crystal & space group & theory & result \\
\hline
Sr₂CaAg₃Sn₄ & No. 115 & r²SCAN & Ca quadrupolar coupling constant CQ (absolute value) 1.46 MHz; highest nuclear quadrupole resonance frequency of calcium 0.313 MHz \\
ZrZn₂Ga & No. 123 & r²SCAN & Zn quadrupolar coupling constant CQ (absolute value) 14.4 MHz; highest nuclear quadrupole resonance frequency of zinc 4.28 MHz; gallium electric field gradient (Vzz) 9.91 ×10²¹ V/m²; gallium electric field gradient (EFG) asymmetry parameter 0.00; Ga quadrupolar coupling constant CQ (absolute value) 41.0 MHz; highest nuclear quadrupole resonance frequency of gallium 20.5 MHz \\
TaCoRh & P63/mmc & r²SCAN & resistivity–mean free path product along the worst axis 25.8 ×10⁻¹⁶ Ω m² \\
K2Ti2S5 & C2/c & r²SCAN & electron effective mass me* along the b direction 1.2 m₀; effective mass of electrons at an angle of 3° to [101̄] 1.4 m₀; effective mass of electrons at an angle of 11° to [101] 3.8 m₀ \\
C₈H₄FN₃O₃ & No. 2 & r2SCAN+rVV10 shifted to the HSE06 gap & refractive index n at 45° from [010] (λ = 589 nm) 1.50; refractive index at 589 nm in a direction 38° from the a axis 2.11; n at 589 nm along the indicatrix axis 19° from the crystallographic c axis 2.37 \\
ordered BaIn₀.₅Ga₁.₅ & No. 69 & r²SCAN & indium electric field gradient (Vzz) 3.79 ×10²¹ V/m²; indium electric field gradient (EFG) asymmetry parameter 0.03; In quadrupolar coupling constant CQ (absolute value) 70.7 MHz; highest nuclear quadrupole resonance frequency of indium 11.8 MHz \\
TiZn₂Ge & No. 123 & r²SCAN & cell volume per atom 14.7 Å³/atom \\
Cs3PdH5 & P4/mbm & HSE06 & calculated bandgap 3.17 eV \\